First-principles data

According to r²SCAN on HSE06 geometries, a Ca interstitial defect in Si (silicon) (charge 0, spin 1, about C3v symmetry, nucleus: Si with 4 Si at 2.31 to 2.49 Å and 1 Ca at 2.56 Å, 2.56 Å from the atom with the most spin, mean of 3 alike) (remark: probably depends on the cell's size; the isotropic part lacks core polarization) has a ²⁹Si a_iso of -41.0 MHz and a silicon-29 dipolar hyperfine coupling constant (A∥ − A_iso)/2 of -1.19 MHz.
At the DD-PBE0 on HSE06 geometries level, Be substituting for B adjacent to Si substituting for B in h-boron nitride in #194 (at the measured lattice, charge +1, spin 1/2, about C1 symmetry, nucleus: Si with 4 N at 1.63 to 1.99 Å, part of the defect, 4.06 Å from the atom with the most spin) (remark: the isotropic part lacks core polarization) shows a ²⁹Si a_iso of 1.72 MHz and a silicon-29 dipolar hyperfine coupling constant (A∥ − A_iso)/2 of -0.21 MHz.
At the r²SCAN on HSE06 geometries level, S substituting for C adjacent to a F interstitial defect in 4H-silicon carbide in #186 (4H polytype, charge 0, spin 1/2, on the hexagonal site of C, about Cs symmetry, nucleus: Si with 4 C at 1.88 to 1.92 Å, 5.79 Å from the atom with the most spin) (remark: probably depends on the cell's size; rough, as it's sensitive to the k-mesh; the isotropic part lacks core polarization) shows a ²⁹Si a_iso of -23.2 MHz and a silicon-29 dipolar hyperfine coupling constant (A∥ − A_iso)/2 of -0.62 MHz.
At the DD-PBE0 on HSE06 geometries level, C substituting for O adjacent to a K interstitial defect in alpha-quartz silica (charge +1, spin 1, about C1 symmetry, nucleus: Si with 3 O at 1.59 to 1.63 Å and 1 C at 1.82 Å, 1.82 Å from the atom with the most spin) (remark: the isotropic part lacks core polarization) shows a ²⁹Si a_iso of 34.5 MHz and a silicon-29 dipolar hyperfine coupling constant (A∥ − A_iso)/2 of 1.71 MHz.